Simulation summary

MACE-MPA-0 (machine-learned potential) run on AlCu5Co in R3m finished: bulk modulus K = 133 GPa
r²SCAN+SOC run on Mo2WTa2Si3 in C2/c, Hf_Ta center, 1 in 8 (remark: doubtful: it includes the strain energy of another functional's geometry) finished: energy of substitution = -0.2 eV
r2SCAN run on Al5Cu3 in C2/m, (100) surface plane, 4.6 Å film finished: work function Φ = 4.3 eV
MS-PBEl run on AlCoHf in P31m, Hf_Co[0] center (9-fold site), 27-atom cell, from the pure elements (remark: doubtful: it includes the strain energy of another functional's geometry) finished: formation enthalpy = 3.0 eV